Computed values

Crystal; Case; Functional; Bond length from Zn to the ligand's phenolic O [Å]; Bond length from Zn to the ligand's carboxyl O [Å]; Shortest bond length from Zn to water [Å]; Longest bond length from Zn to water [Å]
aqueous [Zn(C7H4O3)(H2O)4]; "octahedral, singlet, ligand bound by 1 carboxyl O and 1 phenolic O; ligand, in any protonation state: salicylate"; B3LYP-D4/C-PCM with no outer waters; 1.988; 2.014; 2.168; 2.208